In3GaAlN5 (R3m, no. 160), (10-10) plane strained biaxially by +3%; DFT (r2SCAN); c-axis lattice parameter 42.98 Å; volumetric mass density 5.993 g/cm³; mean distance to the closest neighbouring atom 2.026 Å; shortest bond length from Ga to its first coordination sphere 1.954 Å; maximum first-shell Ga–neighbour separation r_max 2.070 Å; strain along the (10-10) plane normal -2.324 %